Crystal, System, Theory, Remark, Result
4H-silicon carbide, "V_C-N_C complex, 4H polytype, charge 0, spin 1/2, on the hexagonal site of C and the quasi-cubic site of C, about Cs symmetry, nucleus: Si with 2 C at 2.01 Å and 3 Si at 2.37 to 2.63 Å, 2.63 Å from the atom with the most spin", r²SCAN on HSE06 geometries, -, Voronoi spin population of the atom 0.109 electrons
an O vacancy near the interface of HfO2/SiO2 on Si0.75Ge0.25(001) strained to Si, "2.6 Å into the amorphous SiO2 from interface 1, the upper (001) face of Si0.75Ge0.25 against SiO2, total charge 0, reaction: among the atoms of Si-Si + H2, a step that breaks H-H and forms Hf-O, Si-H and Si-H", r²SCAN, one path at one site in one model; a more direct path may be much lower; not checked against measurements, relative energy of the transition state (zero: separated neutral site and H2 gas molecule) 1.72 eV
CsCl-type RuAl(110) / C54 TiSi2(001) junction, "bottom-to-top sequence, commensurate at 8:5 surface unit cells, largest strain 1.1%, close-packed rows of consecutive crystals misoriented by 24°, indexed with a < b < c", LAK + Landauer transport, the same calculation in r2SCAN missed its lab check on sharp joins of pure metals; an idealized interface, specific resistance (resistance × area) 2.05 fΩ m²; average electron reflection probability R from the lower RuAl side 78.1 %; average reflection probability of electrons arriving from the overlying TiSi2 43.8 %; Landauer–Büttiker conductance per unit area 0.2970 ×10¹⁵ S/m²
Mg-Ti co-doped wurtzite AlN with 8.33% Mg and 8.33% Ti on the cation sites, "(0001) thin film under -3% biaxial strain, one quasirandom Al40Mg4Ti4N48 supercell", LDA, not checked against measurements, static dielectric tensor component ε11 = ε22 at constant strain (3 ∥ c) 8.57; ε33^S (static) 10.51
gas-phase ion-pair formation e⁻ + Ni(MeCp)(allyl) → Ni(allyl)⁺ + MeCp⁻ + e⁻, -, B2GP-PLYP-D3(BJ)//ωB97X-D3(BJ), not checked against measurements, thermodynamic energy threshold E_thr at 0 K 8.94 eV
"aqueous conversion of [Pb(NH2OH)(OH)(H2O)4]⁺ (distorted pentagonal pyramidal, singlet, ligand bound by 1 amine N, protonated at O on N) to [Pb(NH2OH)(OH)(H2O)2]⁺ (seesaw, singlet, ligand bound by 1 amine N, protonated at O on N)", "balanced by liquid water; ligand, in any protonation state: hydroxylamine", r²SCAN-D4/SMD//B3LYP-D4 with no outer waters, not checked against measurements, standard free energy change ΔG° at 25 °C -20.9 kJ mol⁻¹
the gas-phase reaction WBr5 → WBr4 + Br, -, a collision-limit estimate on r²SCAN-D4//PBE0-D3(BJ) with Lindemann falloff, not checked against measurements; spin-orbit coupling is treated only roughly, log10 of the upper limit to the rate constant in s⁻¹ at 300 °C in 100 Pa of N2 -2.6
one F atom on free-standing monolayer h-BN with a four-atom hole (one N and its three neighbours) whose 6 rim atoms are replaced by O, -, transition-state theory on HSE06-D3(BJ) on r²SCAN+rVV10 geometries, "not checked against measurements; rough, by a factor of ten or more; no tunnelling", log₁₀ of the rate in s⁻¹ of crossing the membrane's permeation barrier from the landing site (T = 25 °C) -11.4; log₁₀ of the rate in s⁻¹ of crossing the membrane's permeation barrier from the landing site (T = 400 °C) 2.5
pristine W(110), "reaction [C4H10O3P]H* + MoOCl4 → [C4H10O3P]MoOCl3* + HCl at a full inhibitor layer of butylphosphonic acid (bound by BuPO3H2 → PC4H10O3* + ½ H2; 5.4 per nm²), lateral cell area: 1.48 nm²", rev-vdW-DF2//r²SCAN+rVV10, "not checked against measurements; from a constrained structure, not a true saddle; its electronic state is in doubt; the adsorbed precursor is ionized, so this holds only at about one per cell", reaction barrier from the adsorbed state 3.35 eV
Gd-substituted wurtzite GaN (25% cation-site substitution), "zero stress, one Ga36Gd12N48 special quasirandom structure (SQS)", r²SCAN+rVV10, -, effective coordination number (ECN) of Ga 4.0; mean bond distance of Ga to its bonded neighbours 1.967 Å; effective coordination number (ECN) of Gd 4.0; mean bond distance of Gd to its bonded neighbours 2.257 Å; effective coordination number (ECN) of N 3.6; mean bond distance of N to its bonded neighbours 1.999 Å
the reaction cyclo[C(C(C)(CH3))CHCHC(CO)CHCH]* → cyclo[C(C(C)(CH2))CHCHC(CO)CHCH]* + H* on Ru(10-11), -, r²SCAN+rVV10//rev-vdW-DF2, the same calculation in rev-vdW-DF2 missed its lab check, activation energy (Ea) relative to the adsorbed reactant state 0.65 eV
gas-phase reaction Cu(MeCp) → Cu + MeCp, -, a collision-limit estimate on r²SCAN-D4//PBE0-D3(BJ), not checked against measurements, upper bound on log10(k∞/s⁻¹) at 200 °C -5.5; upper bound on log10(k∞/s⁻¹) at 300 °C -1.6; upper bound on log10(k∞/s⁻¹) at 400 °C 1.1
threefold-coordinated N with a dangling bond (bonded to three Ga) near Si3N4/Al0.25Ga0.75N interfaces on polar Al0.25Ga0.75N faces, "interface 2: N-face Al0.25Ga0.75N(000-1)/Si3N4, depth into Al0.25Ga0.75N: 1.0 Å, Fermi level: Al0.25Ga0.75N VBM, reference: H2 molecule", r²SCAN, one site in one model; not checked against measurements, "defect formation energy from the H-passivated site, charge state 0 2.27 eV; defect formation energy from the H-passivated site, charge state -1 3.39 eV"
monoclinic gallium oxide, "Mn_Ga defect, charge +1, spin 3/2, on the Ga site with 6 O at a mean 2.00 Å, about Cs symmetry, nucleus: Ga with 4 O at 1.82 to 1.87 Å, 3.35 Å from the atom with the most spin, mean of 2 alike", r²SCAN on HSE06 geometries, the isotropic part lacks core polarization; in a test radical the isotropic part was over 25% off the all-electron value, ⁶⁹Ga isotropic hyperfine coupling 10.3 MHz; dipolar hyperfine coupling T(⁶⁹Ga) (A∥ = A_iso + 2T) 0.96 MHz
gaseous Au(N2)⁺, "singlet, rearranged, cation of: (dinitrogen)gold", ωB97X-D3(BJ), -, zero-point vibrational energy (ZPVE) 0.197 eV
heavily zirconium-doped β-Ga2O3 (C2/m) with dopants occupying 8.33% of the gallium sites (3.2×10²¹ atoms/cm³), "charge-neutral periodic doping, site bonded to 6 oxygen atoms, cell fixed to the undoped r2SCAN lattice, no spin-orbit interaction", r²SCAN, the same calculation in HSE06 missed its lab check, "calculated band-gap change ΔEg for jellium electron doping of the pure host to the same carrier concentration -0.043 eV; increase in the optical gap ΔEg,opt (undoped host, equal electron density in jellium) 1.880 eV; Drude effective mass of the pure host with as many conduction electrons on a homogeneous positive background 0.591 m0; intraband plasma frequency of the pure host at equal electron doping with a homogeneous neutralizing background 2.72 eV"